- Y<sub>2</sub>MgPd<sub>3</sub>Ge<sub>4</sub> (P-4m2): r²SCAN ε<sub>1</sub> at 633 nm -1.5, imaginary part of the dielectric constant at a wavelength of 633 nm 15
- Y<sub>2</sub>Sc<sub>3</sub>Rh<sub>2</sub> (C2/m): r²SCAN bulk elastic modulus 69 GPa
- Ca<sub>2</sub>Fe<sub>2</sub>Si<sub>2</sub>N (C2/m): r²SCAN bulk elastic modulus 87 GPa
- Zr<sub>2</sub>Fe<sub>3</sub>Sn (P6<sub>3</sub>/mmc): r²SCAN average Bader volume of Zr 15.3 Å3, average Bader volume of Fe 15.5 Å3, average Bader volume of Sn 21.7 Å3
- jeppeite (potassium hexatitanate): r2SCAN shifted to the HSE06 gap real part of the refractive index at 589 nm with the electric field 3° off the a axis 2.13, refractive index n along [010] at λ = 589 nm 2.14, refractive index at 589 nm for light polarized nearly perpendicular to the ab plane 2.25
- CaLaPtGe2 (C2/m): r²SCAN bulk elastic modulus 75 GPa
- ZrPd<sub>5</sub>P (P4/mmm): r²SCAN D(E<sub>F</sub>) 0.36 per eV per atom
- FeRh5Ga6 (Immm): r²SCAN V<sub>zz</sub> at the Fe nucleus -1.46 ×10²¹ V/m², quadrupole asymmetry parameter for iron 0.29
- Zr<sub>2</sub>VMn<sub>3</sub> (P6<sub>3</sub>/mmc): r²SCAN (remark: metallic, and in good metals electrons carry most of the heat) ratio of bulk to shear moduli (K/G) 1.25, longitudinal elastic wave velocity (v<sub>l</sub>) 4.92 km s⁻¹, S-wave velocity V<sub>S</sub> 3.06 km s⁻¹, average sound velocity 3.37 km s⁻¹, Debye temperature T<sub>D</sub> 394 K, κ<sub>ph</sub>,min 0.95 W/m·K
- LaMoN<sub>3</sub> (R3c): r²SCAN modulus of rigidity 48.7 GPa, Young modulus 132 GPa, Poisson's coefficient ν 0.35, mass density 7.00 g/cc, bulk modulus 147 GPa, universal anisotropy index A^U 4.7
- C<sub>10</sub>H<sub>16</sub>ClCuN<sub>4</sub>S<sub>2</sub> (C2/c): r2SCAN+rVV10 S quadrupolar coupling magnitude 36.7 MHz, position of the highest-frequency peak in the sulfur NQR spectrum 19.0 MHz, V<sub>zz</sub> at the Cl nucleus 8.09 ×10²¹ V/m², quadrupole asymmetry parameter for chlorine 0.22, Cl quadrupolar coupling magnitude 16.0 MHz, position of the highest-frequency peak in the chlorine NQR spectrum 8.06 MHz
- La4FeGe (P-1): r²SCAN mean atoms-in-molecules (AIM) charge on La 0.79 e, mean atoms-in-molecules (AIM) charge on Fe -1.28 e, mean atoms-in-molecules (AIM) charge on Ge -1.87 e